How well do first-principles methods describe CsCl-type TlBr (Pm-3m)?

Shear modulus
- calculated, DFT-PBEsol: 11.18 GPa
- calculated, rev-vdW-DF2: 10.8 GPa
- calculated, r2SCANh: 10.3 GPa
- calculated, rVV10: 10.6 GPa
- calculated, PBE0: 8.4 GPa
- calculated, PET-MAD-S 1.6 (machine-learned potential): 8.02 GPa
- calculated, DFT-r2SCAN: 10.18 GPa
- calculated, AM05: 8.98 GPa
- calculated, revPBE: 4.69 GPa
- calculated, r2SCAN+rVV10: 12 GPa
- calculated, OFR2: 11.1 GPa
- calculated, DFT-HSE06: 8.04 GPa
- calculated, DFT (LDA): 13.1 GPa
- calculated, DFT-PBE: 7.49 GPa
- expt.: 8.9 GPa
- expt.: 8.8 GPa
- expt.: 8.79 GPa (CsCl type, single crystal, 300 K, Hill average of single-crystal constants, ultrasonic pulse)
- expt.: 8.96 GPa (CsCl type, single crystal, 298 K, Hill average of single-crystal constants, ultrasonic pulse)

C44
- calculated, DFT-PBEsol: 10.48 GPa
- calculated, SCAN: 8.6 GPa
- calculated, DFT-HSE06: 5.8 GPa
- calculated, HSEsol: 9.7 GPa
- calculated, PBE0: 6.3 GPa
- calculated, AM05: 7.2 GPa
- calculated, DFT (LDA): 13.5 GPa
- calculated, OFR2: 10 GPa
- calculated, r2SCAN+D3: 10.4 GPa
- calculated, DFT-r2SCAN: 8.6 GPa
- calculated, RPBE: 1.3 GPa
- calculated, DFT-PBE: 5.4 GPa
- calculated, optB88-vdW: 9.3 GPa
- calculated, BLYP: 1.5 GPa
- expt.: 7.48 GPa (single crystal, 300 K)
- expt.: 7.57 GPa (cubic, single crystal, 298 K)

C12
- calculated, BEEF-vdW: 8 GPa
- calculated, HSEsol: 17.7 GPa
- calculated, DFT-r2SCAN: 15.66 GPa
- calculated, r2SCAN+rVV10: 19.3 GPa
- calculated, vdW-DF2: 12.6 GPa
- calculated, vdW-DF3-opt2: 17.3 GPa
- calculated, DFT-PBEsol: 19.26 GPa
- calculated, B3LYP: 9.2 GPa
- calculated, DFT (LDA): 25.2 GPa
- calculated, DFT-PBE: 11.8 GPa
- calculated, BLYP: 7.9 GPa
- calculated, DFT-HSE06: 11.9 GPa
- calculated, PBE0: 12.5 GPa
- calculated, revPBE: 6.6 GPa
- expt.: 15 GPa (CsCl type)
- expt.: 14.58 GPa (cubic, single crystal, 298 K)
- expt.: 14.8 GPa (single crystal, 293 K, ultrasonic)
- expt.: 14.98 GPa (single crystal, 300 K)

Static dielectric constant
- calculated, HSE06+D3: 38.1
- calculated, r2SCAN+rVV10: 37
- calculated, r2SCAN+D3: 42.2
- calculated, DFT (LDA): 41.1
- calculated, r2SCAN+D4: 54.3
- calculated, DFT-PBEsol: 50.7
- calculated, DFT-r2SCAN: 56.4
- calculated, r2SCAN0: 59.8
- calculated, HSEsol: 55.9
- calculated, r2SCANh: 58.1
- expt.: 29.8 (table mostly at 300 K)
- expt.: 30.6 (CsCl type)
- expt.: 30.3 (298 K, 1 kHz to 10 MHz)
- expt.: 30 (B2, at 0.5 to 1 MHz)

Bulk modulus
- calculated, HSEsol: 26.3 GPa
- calculated, AM05: 21.6 GPa
- calculated, DFT-r2SCAN: 24.6 GPa
- calculated, LAK: 24.4 GPa
- calculated, r2SCAN0: 24.2 GPa
- calculated, rev-vdW-DF2: 24.5 GPa
- calculated, revTPSS: 24 GPa
- calculated, HSE06+D3: 25.2 GPa
- calculated, DFT-PBE: 19.8 GPa
- calculated, DFT (LDA): 33.6 GPa
- calculated, DFT-HSE06: 20.5 GPa
- calculated, DFT-PBEsol: 27.46 GPa
- calculated, PBE0: 21 GPa
- calculated, r2SCANh: 24.5 GPa
- expt.: 22.4 GPa (CsCl type, 300 K, adiabatic)
- expt.: 22.5 GPa (298 K, adiabatic)
- expt.: 21.6 GPa
- expt.: 22.46 GPa

Debye temperature
- calculated, rVV10: 126 K
- calculated, DFT-r2SCAN: 123 K
- calculated, DFT-PBE: 105 K
- calculated, revTPSS: 131 K
- calculated, revPBE: 79.7 K
- calculated, optB86b-vdW: 129 K
- calculated, DFT-PBEsol: 127.8 K
- calculated, OFR2: 128 K
- calculated, DFT-HSE06: 110 K
- calculated, PBE0: 113 K
- calculated, vdW-DF2: 107 K
- calculated, DFT (LDA): 137 K
- calculated, vdW-DF3-opt2: 129 K
- calculated, optB88-vdW: 125 K
- expt.: 116 K (cubic, single crystal)
- expt.: 114 K (from elastic constants)
- expt.: 115 K
- expt.: 115.6 K (CsCl type, single crystal, 298 K, from elastic constants, Hill average of single-crystal constants, ultrasonic pulse)